{"formula": "α-cristobalite SiO2(101) terminated by 4.9 non-geminal single silanol groups per nm²", "case": "reaction O-Mn(C5H5)* + N2H4 → O-Mn(NHNH2)* + CpH (co-reactant's ligand exchange; following O-H* + MnCp2 → O-Mn(C5H5)* + CpH; the grafted Mn is bonded to one O and one OH of the surface), 1.63 nm² surface cell", "xc": "r2SCAN+rVV10", "remark": "the reference surface isn't in its lowest form", "Bader charge of the reacting Mn atom at the transition state [e]": 1.45, "Bader charge of the reacting N atom at the transition state [e]": -0.84, "Bader charge of the reacting H atom at the transition state [e]": 0.30}